First-principles data

SnPtSe$_{4}$ (C2/m) | PBE+D3(BJ) | calculated E$_{gap}$ 0.00 eV
PtPdSi (I$\bar{4}$m2) | PBE (remark: doubtful) | density of electronic states g(E) within roughly 0.2 eV on either side of the Fermi level 0.441 states/eV per atom | average Fermi velocity 6.727 10⁵ m/s
Pt$_{3}$Ni$_{5}$Si$_{4}$ (P3m1), substitutional Bi impurity at the Si site (next to 8 Ni and 3 Pt), x_Bi = 25% | PBEsol | cell length a 3.872 Å | c-axis length 12.85 Å | average distance from the dopant site to its 11 nearest neighbors 2.990 Å | atomic volume change ΔΩ/Ω$_{0}$ 13.20 %
geikielite (MgTiO$_{3}$), (11$\bar{2}$0) facet, film 7.6 angstroms in thickness | r2SCAN | electron affinity (EA) 3.99 eV
β-Si$_{3}$N$_{4}$ (0001) surface, film 7.3 angstroms in thickness | rev-vdW-DF2 (remark: doubtful: it includes the strain energy of another functional's geometry) | surface energy 2.98 J/m2; vs experimental value: Si3N4 (phase not stated): mean surface energy = 1.8 J/m² (clean powder)
TaNb2CN2 (Imm2) | PBE | enthalpy of formation -0.88 eV/atom
α-cristobalite SiO$_{2}$ (001) surface (P4$_{1}$2$_{1}$2), film 6.9 angstroms in thickness | LDA | average nearest-neighbour interatomic distance 1.579 Å | height difference between the highest and lowest nuclei in the film 5.644 Å | minimum interatomic distance 1.520 Å
Hg2Zn3S5 (R3m), (11-20) surface, 3.9 Å film | rev-vdW-DF2 (remark: doubtful: it includes the strain energy of another functional's geometry) | surface energy 0.35 J/m2
Tl$_{6}$TaNbS$_{4}$Se$_{4}$ (Cmm2) | PBE | ρ 6.432 g/cm3 | average nearest-neighbour interatomic distance 2.648 Å | cell length a 10.83 Å | b lattice parameter 11.61 Å | c-axis length 7.983 Å | average bond length from Nb to its 4 closest atoms 2.355 Å
rutile GeO$_{2}$ (100) surface, film 4.4 angstroms in thickness | PBEsol | electron affinity (EA) 5.94 eV
zuktamrurite (FeP$_{2}$) | r2SCAN | cell length a 4.924 Å | b lattice parameter 5.630 Å | c-axis length 2.716 Å | ρ 5.196 g/cm3 | average nearest-neighbour interatomic distance 2.236 Å | minimum interatomic distance 2.234 Å; vs experimental value: a = 4.99 Å (oP6, on the paper's own axes), density = 5.07 g/cm³ (X-ray)
Cs2 F6 In1 Sc1 (Fm-3m) | PBE | mean atomic volume 21.2 A^3/atom
L10 CoNi (110) surface, film 5.1 angstroms in thickness | PBEsol | surface energy 2.83 J/m2
YAu$_{4}$Ag (F$\bar{4}$3m), neutral Ag vacancy defect, vs. pure elements, 24 atoms/cell | PET-OMAD-S (machine-learned potential) | defect formation energy 0.92 eV
zinc-blende CdTe (110) surface (F$\bar{4}$3m), film 11.7 angstroms in thickness | PBE | calculated E$_{gap}$ 1.23 eV; vs experimental value: bulk CdTe (zincblende, F-43m): band gap = 1.43 eV (298 K)
NiAs-type ZrTe (10$\bar{1}$0) surface, film 12.8 angstroms in thickness | PBEsol | surface energy 0.97 J/m2